Simulation summary

Crystal  Case  Functional  Remark  Hole Drude effective mass [m_0]  Unscreened Drude plasma energy [eV]
Ge:Zn (Fd-3m, [Zn] = 3.4×10²⁰ cm⁻³, 0.781% of Ge sites)  periodic array of neutral dopants, at the undoped r2SCAN lattice, no spin-orbit coupling, conduction band edge taken at L  TASK on r2SCAN geometries  the same calculation in HSE06 missed its lab check; the mass is rough, as the band is strongly mixed  0.284  1.82
F-43m GaP host with magnesium incorporated at 3.12% of the gallium lattice positions (7.7×10²⁰ cm⁻³)  periodic array of neutral dopants, at the undoped r2SCAN lattice, no spin-orbit coupling  TASK on r2SCAN geometries  the same calculation in HSE06 missed its lab check  0.463  1.52
Ge-substituted BAs (F-43m, As-site dopant fraction 6.25%, dopant concentration 2.3×10²¹ cm⁻³)  periodic array of neutral dopants, at the undoped r2SCAN lattice, no spin-orbit coupling  HSE06 on r2SCAN geometries  this method missed its lab check  0.377  2.89
Si-substituted BAs (F-43m, As-site dopant fraction 6.25%, dopant concentration 2.3×10²¹ cm⁻³)  periodic array of neutral dopants, at the undoped r2SCAN lattice, no spin-orbit coupling  r2SCAN  the same calculation in HSE06 missed its lab check  0.389  2.84
InAlP2, P-4m2 phase, with 3.12% of P replaced by C (6.8 × 10^20 cm^-3)  ordered alloy, periodic array of neutral dopants, at the undoped r2SCAN lattice, no spin-orbit coupling  r2SCAN  the same calculation in HSE06 missed its lab check  0.683  1.17
Mg-substituted GaP (F-43m, Ga-site dopant fraction 6.25%, dopant concentration 1.5×10²¹ cm⁻³)  periodic array of neutral dopants, at the undoped r2SCAN lattice, no spin-orbit coupling  r2SCAN  the same calculation in HSE06 missed its lab check  0.532  2.00